Computed values

Compound & Symmetry & Functional & Result \\
\hline
V$_2$S$_3$ & P2$_1$/m, monoclinic & DFT-r2SCAN & second-order elastic constant C$_{44}$ 57.5 GPa; second-order elastic constant C$_{55}$ 50.0 GPa; second-order elastic constant C$_{66}$ 50.4 GPa; second-order elastic constant C$_{15}$ -2.5 GPa; second-order elastic constant C$_{25}$ 6.3 GPa; second-order elastic constant C$_{35}$ 13.5 GPa \\
AuSnSe & Pnma, orthorhombic & r2SCAN+rVV10 & abs. cross section per particle volume (small sphere in water, 400–700 nm) 13 μm²/μm³; abs. cross section per particle volume (small sphere in water, 700–1350 nm) 4.4 μm²/μm³ \\
Cm$_5$O$_4$(SeO$_3$)$_2$Cl$_3$ & C2/m, monoclinic & DFT-r2SCAN & V$_{zz}$(Se) -36.1 ×10²¹ V/m²; η$_Q$(Se) 0.10 \\
Rb$_2$Al$_2$V$_2$O$_9$ & P$\bar{1}$, triclinic & DFT-r2SCAN & electron density-of-states effective mass 11 m_e; conduction-band effective DOS at 300 K 9e+20 cm^-3; energy separation to the next conduction band 0.10 eV; effective hole mass 10 m_e; density-of-states mass m$_d$* for holes 12 m_e; 300 K effective density of valence-band states N$_V$ 1e+21 cm^-3 \\
C$_4$H$_{10}$N$_2$S & P2$_1$/c, monoclinic & r2SCAN+rVV10 shifted to the HSE06 gap & n$_∞$ 1.71; high-frequency dielectric constant 2.93; real part of the complex refractive index at 589 nm 1.74; long-wavelength Δn 0.124; Δn(589 nm) 0.135; Abbe's number 31 \\
Pd$_8$Al$_2$Se & P4/mmm, tetragonal & DFT-r2SCAN & ε$_2$ at 3 eV excluding the intraband (Drude) term 10; ε$_2$ at 5 eV excluding the intraband (Drude) term 4.7 \\
AgZn$_2$F$_5$ & Cmcm, orthorhombic & DFT-r2SCAN & cell volume per atom 12.9 Å³/atom \\
LaScZnGa & F$\bar{4}$3m, cubic & DFT-r2SCAN & K$_0$ 65 GPa \\
Tl$_2$AgIn$_3$F$_{12}$ & R$\bar{3}$m, rhombohedral & DFT-r2SCAN & electron density-of-states effective mass 6.4 m_e; conduction-band effective DOS at 300 K 4e+20 cm^-3; energy separation to the next conduction band 1.14 eV; effective hole mass 27 m_e; density-of-states mass m$_d$* for holes 19 m_e; 300 K effective density of valence-band states N$_V$ 2e+21 cm^-3 \\
Pt$_2$CoGa & I4/mmm, tetragonal & DFT-r2SCAN & mean atoms-in-molecules (AIM) basin volume for Pt 17.6 Å3; mean atoms-in-molecules (AIM) basin volume for Co 10.2 Å3; mean atoms-in-molecules (AIM) basin volume for Ga 10.4 Å3 \\
Sr$_3$Mg$_2$Pd$_4$ & C2/m, monoclinic & DFT-r2SCAN & ε$_2$ at 0.5 eV excluding the intraband (Drude) term 73; ε$_2$ at 0.75 eV excluding the intraband (Drude) term 36; ε$_2$ at 1 eV excluding the intraband (Drude) term 21; ε$_2$ at 1.25 eV excluding the intraband (Drude) term 14; ε$_2$ at 1.5 eV excluding the intraband (Drude) term 9.9; ε$_2$ at 2 eV excluding the intraband (Drude) term 7.7 \\
NH4Au(SCN)2 & C2/c & r2SCAN+rVV10 shifted to the HSE06 gap & n(589 nm) at 3° from the a axis 1.90; refractive index at 589 nm approximately along c* 2.14; refractive index at 589 nm for light polarized along b 2.30 \\